orthorhombic PbAl$_{2}$Co$_{2}$Si (Imma) by rev-vdW-DF2 => formation energy from the elements -0.14 eV atom⁻¹
orthorhombic ordered Sn$_{0.5}$Ge$_{0.5}$Se$_{0.5}$Te$_{0.5}$ (Pmc2$_{1}$) by optB88-vdW => mean atomic volume 30.6 Å^3/atom
rhombohedral Pb$_{5}$SnPt$_{6}$ (R32), -2.25% (0001) biaxial strain by DFT (PBEsol) (remark: without LO-TO splitting) => highest optical phonon frequency at Γ 176 cm-1
D022 Al$_{3}$Ta (I4/mmm) by hybrid DFT (HSE06) (remark: without LO-TO splitting) => highest optical phonon frequency at Γ 364 cm-1
Ca5Se4Te (I4/m) by GW (G0W0@r2SCAN) => theoretical bandgap energy 3.67 eV
cubic Hf$_{4}$CB$_{3}$ (Pm$\bar{3}$m) by hybrid DFT (HSE06) => bulk modulus 190 GPa
rhombohedral Al$_{2}$Ga$_{2}$BN$_{5}$ (R3m) by DFT (PBEsol) (remark: without LO-TO splitting) => highest optical phonon frequency at Γ 1099 cm-1
cubic InPdPtSc (F$\bar{4}$3m) by MACE-MPA-0 (machine-learned potential) => mean atomic volume 17.9 Å^3/atom
orthorhombic Pt$_{3}$CoO$_{6}$ (Cmmm), P = 8 GPa by hybrid DFT (HSE06) (remark: not the ground state) => length of lattice vector a 6.979 Å, unit-cell edge length b 9.800 Å, c 3.122 Å, density 11.51 g/cc, average nearest-neighbor distance ⟨d$_{NN}$⟩ 1.986 Å, minimum first-shell distance around O 1.949 Å
ScTe (P63/mmc), +1.6% biaxial strain in the (0001) plane, other dimensions held by TM => average DOS within approximately ±0.2 eV of the Fermi level 0.570 states/eV per atom, strain-induced change in total energy 5.116 meV per atom, mean in-plane stress σ$_{∥}$ (positive = tensile) 2.243 GPa
orthorhombic Al$_{3}$Ca$_{2}$ (Immm) by BLYP => theoretical bandgap energy 0.00 eV
Ru2Pt (C2/c) by r2SCAN+rVV10 => mean atomic volume 13.9 Å^3/atom